(01-12) ScAlCO surface [No. 166], top layer Al, then O, from the bulk band edges by HSE06 -> EA 2.36 eV
(110) zinc aluminate spinel surface, top layer half a layer of Al, then O by r2SCAN -> height of occupied surface states above the valence-band maximum (VBM) 0.84 eV, surface LUMO depth below the bulk conduction band minimum 1.92 eV, isotropic surface stress f (tensile positive) -0.2 N/m